Simulation summary

Q: What does MACE-MPA-0 (machine-learned potential) give for a (10-10)-oriented surface of Cu3Sn2Bi [P6_3/mmc, no. 194] (10.9 Å film)?
A: The surface formation energy is 0.6 J/m².

Task: estimate the HSE06 hybrid DFT result for a neutral S interstitial in Cd2ZnS3 [Pmn21] (24-atom cell).
Answer: computed largest energy gap near the Fermi level 1.706 eV and computed E_gap (HOMO-LUMO) 1.706 eV